r2SCAN meta-GGA predicts that Na3Fe2O6 (space group P1) has a mean atomic volume of 11.2 Å3/atom.
r2SCAN+U predicts that Li₂FeO₃ (space group Fdd2) has a max. atomic moment of 3.94 μB, a magnetization of 0.00 T and an E(lowest non-FM order) − E(FM) of -8.5 meV per magnetic atom.
G0W0 from r2SCAN predicts that BPO4 (space group P-43n) (gap: G0W0, wavelength: 157, thickness: 500) has a calculated Eg (G0W0, target gap for shifting the spectrum) of 10.74 eV.
HSEsol gives BaMg₂CdTe₄ (space group I4̄2m) an E_form of -1.05 eV atom⁻¹.
r2SCAN meta-GGA gives BaAl₂O₄ (space group Imm2) a shear modulus of elasticity of 49.7 GPa and an elastic modulus (E) of 125 GPa.
r2SCAN meta-GGA predicts that Au₂MnGa (space group I4/mmm) has a mean atomic volume of 16.5 Å3/atom.
r2SCAN+rVV10 gives NaAuTlAs (space group Ama2) (spin polarisation off) a calculated electronic band gap of 0.00 eV.
r2SCAN+rVV10 predicts that NaMgBi (space group P4/nmm) has a mean atomic volume of 28.3 Å3/atom.
r2SCAN+U gives FeVWO7 (space group R3) a D_calc of 3.80 g/cm3 and an E_hull (compound itself excluded from the hull) of 40 meV/atom.
HSEsol predicts that CdGaAlS4 (space group P222) has a mean atomic volume of 22.0 Å3/atom.
DD-r2SCANH with spin-orbit coupling predicts that ordered BSe₀.₂₅S₀.₇₅ (space group P3̄m1) has a lowest direct band-to-band transition energy minus band gap in DD-r2SCANH of 0.07 eV.
HSE06 hybrid DFT gives PaTiN₃ (space group Pnma) a calculated electronic band gap of 1.06 eV.